Computed values

With DFT-HSE06, we obtain for rhombohedral Li$_3$GeSb$_3$Te$_7$ [R3m] a computed band gap of 1.08 eV.
Calculations on cryptohalite ((NH4)2SiF6) [Fm-3m] with rev-vdW-DF2 yield a computed band gap of 6.61 eV.
Calculations on orthorhombic GeS [Cmc2$_1$] with DD-RSH-CAM with spin-orbit coupling yield a computed band gap of 1.49 eV. Experiment gives GeS (Pnma) a band gap of 1.8 eV (300 K).
Calculations on orthorhombic κ-Ga$_2$O$_3$ with DD-r2SCANH with spin-orbit coupling yield a computed band gap of 5.54 eV. In experiments on it, the band gap is 4.9 eV (κ).
With DFT-HSE06, we obtain for tetragonal Zn$_2$SiO$_4$ [I-42d] a computed band gap of 4.69 eV. Measurements on Zn2SiO4 (willemite, R-3) find a band gap of 5.4 eV.
Calculations on tetragonal Y$_2$VO$_4$(AsO$_4$) [I-4m2] with DFT-r2SCAN yield a computed band gap of 3.84 eV.
Calculations on cubic Sr$_6$Sn$_2$NF [Fm-3m] with DFT-HSE06 yield a computed band gap of 0.35 eV.
Calculations on cubic Na$_4$Li$_7$MgSn$_4$ [P-43m] with DFT-r2SCAN yield a computed band gap of 0.00 eV.
Calculations on orthorhombic ordered LiVSe$_{0.5}$S$_{1.5}$ [Pmc2$_1$] with DFT-HSE06 yield a computed band gap of 1.41 eV.
With DFT-HSE06, we obtain for monoclinic DyInI$_3$Cl [P2$_1$/c] (remark: 4f levels left out) a computed band gap of 3.42 eV.
Calculations on In3Al5O12 [Ia-3d] with DFT-HSE06 yield a computed band gap of 4.22 eV.
With DFT-r2SCAN, we obtain for orthorhombic YCo$_2$B$_2$ [Fddd] a computed band gap of 0.00 eV.
Calculations on orthorhombic Ga$_4$Se$_3$ [Pnnm] with vdW-DF-cx yield a computed band gap of 0.30 eV.
Calculations on orthorhombic CsPrGaPS$_2$ [Cmcm] with DFT-HSE06 (remark: 4f levels left out) yield a computed band gap of 2.10 eV.
Calculations on tetragonal Tm$_2$CdO$_2$Cl$_4$ [P-4m2] with DFT-HSE06 (remark: 4f levels left out) yield a computed band gap of 4.51 eV.
With DFT-HSE06, we obtain for trigonal LiGa$_3$SnP$_4$ [P3m1] a computed band gap of 1.71 eV.